Calculated properties

When the reaction [C6H6N]* + HfCl4 → Cl* + [C6H6N]HfCl3 at a full inhibitor layer of aniline (bound by aniline + NH2* → C6H6N* + NH3; 3.8 per nm²) on aminated m-HfO<sub>2</sub>(001) slab carrying bridge-bonded NH<sub>2</sub> (3.8 nm⁻²) and bridge-bonded OH (3.8 nm⁻²) (lateral cell area 1.06 nm², under 10 Pa of gas) is calculated with transition-state theory on HSE06-D3(BJ)//r2SCAN+rVV10 (remark: not checked against measurements; in the adsorbed product the ligand only bridges to the surface; no saddle was found; the products lie above the transition state; the slab has a lower form; with estimated vibrations), the log10 of the net rate per site in s⁻¹ at 150 °C, ignoring competing reactions is -7.8, the log10 of the net rate per site in s⁻¹ at 250 °C, ignoring competing reactions is -5.9 and the log10 of the net rate per site in s⁻¹ at 350 °C, ignoring competing reactions is -4.1.
When tricarbonyl(trimethylenemethane)ruthenium adsorbed on a full inhibitor layer of pentanenitrile (bound by BuCN → C5H8N* + ½ H2; 2.8 per nm²), less one molecule per cell, on bare TiN(100) surface (supercell area of 1.78 nm²) is calculated with rev-vdW-DF2//r2SCAN+rVV10 (remark: not checked against measurements), the E<sub>ads</sub> of the molecule (negative = bound) is -0.92 eV.
When the reaction O-H* + Ru(EtCp)2 → O-Ru(EtCp)* + EtCpH (Ru(EtCp)2 = bis(ethylcyclopentadienyl)ruthenium) at a full inhibitor layer of CF3COOH (bound by CF3COOH + OH* → C2O2F3* + H2O; 3.4 per nm²), less one molecule per cell, on amorphous SiO2 with 4.1 OH per nm² (1.45 nm² cell, gas at 10 Pa) is calculated with transition-state theory on ωB97M-V//r2SCAN+rVV10 (remark: not checked against measurements; one patch of a glass that a learned potential made; the separated products may be too high; the slab has a lower form; with estimated vibrations), the lg(k<sub>des</sub>/s⁻¹) for gaseous product desorption, T = 250 °C is 12.5.